DFT results

LiBH4 (space group Cmc21) by GGA-PBE -> density 0.69 g/cm^3, energy above the lowest-energy combination of other phases 19 meV atom⁻¹, crystal binding energy relative to isolated atoms 3.14 eV atom⁻¹ [observed: LiBH4 (Pnma): density = 0.666 g/cm³]
BaCuAs (space group P63/mmc) by r2SCAN+rVV10 -> density 6.18 g/cm^3, energy above the lowest-energy combination of other phases -43 meV atom⁻¹, crystal binding energy relative to isolated atoms 4.05 eV atom⁻¹
Cu4FeCr3O8 (space group R-3m) by r2SCAN+U -> density 5.56 g/cm^3, energy above the lowest-energy combination of other phases 3 meV atom⁻¹
Mg3Si2O5(OH)4 (space group P31m) by r2SCAN+rVV10 -> density 2.62 g/cm^3, energy above the lowest-energy combination of other phases -6 meV atom⁻¹, crystal binding energy relative to isolated atoms 5.24 eV atom⁻¹ [observed: density = 2.57 g/cm³ (lizardite, average specific gravity of natural mineral)]
SrAlSnH (space group P4/nmm) by r²SCAN -> density 4.40 g/cm^3, energy above the lowest-energy combination of other phases 67 meV atom⁻¹, crystal binding energy relative to isolated atoms 3.22 eV atom⁻¹, DOS at EF 0.17 per eV per atom
CaBe2Si2O7 (space group Pmn21) by r²SCAN -> density 2.99 g/cm^3, energy above the lowest-energy combination of other phases 49 meV atom⁻¹, crystal binding energy relative to isolated atoms 6.32 eV atom⁻¹
Zr2Pt2BeSi (space group Pmn21), ISPIN = 1 by r²SCAN -> density 10.72 g/cm^3, crystal binding energy relative to isolated atoms 6.26 eV atom⁻¹, DOS at EF 0.65 per eV per atom
K4Li2Sm3H10 (space group I4/mmm) by GGA-PBE -> density 2.75 g/cm^3, DOS at EF 0.18 per eV per atom
Na4Co3O8 (space group P1) by r²SCAN -> density 3.13 g/cm^3, energy above the lowest-energy combination of other phases 138 meV atom⁻¹, crystal binding energy relative to isolated atoms 4.05 eV atom⁻¹
V2O5 (space group Cc) by r²SCAN -> density 2.26 g/cm^3, crystal binding energy relative to isolated atoms 5.80 eV atom⁻¹ [observed: V2O5 (Pmmn): cohesive energy = 5.56 eV per atom; V2O5 (orthorhombic, Pmmn): density = 3.36 g/cm³]
CaSiN2 (space group Pna21) by r²SCAN -> density 3.22 g/cm^3, crystal binding energy relative to isolated atoms 5.51 eV atom⁻¹
AuTeBr8 (space group P-1) by r2SCAN+D4 -> density 4.77 g/cm^3, energy above the lowest-energy combination of other phases 0 meV atom⁻¹